formula & symmetry & method & electronic DOS in a window of about ±0.4 eV centered on the Fermi energy [states/eV per atom] \\
\hline
NbTiGe & I4/mmm & HISS & 0.411 \\